Simulation summary

BaMg$_{2}$V$_{2}$O$_{8}$ (R-3), 600 K | DFT-r2SCAN | phonon frequency below which 50% of the heat is carried: 89 cm^-1 | phonon frequency below which 90% of the heat is carried: 364 cm^-1
CrTeSe$_{4}$ (P2/m), 300 K | r²SCAN+rVV10 | upper cut-off frequency enclosing 50% of the integrated spectral thermal conductivity κ(ω) for 100 nm grains: 61 cm^-1 | upper cut-off frequency enclosing 90% of the integrated spectral thermal conductivity κ(ω) for 100 nm grains: 125 cm^-1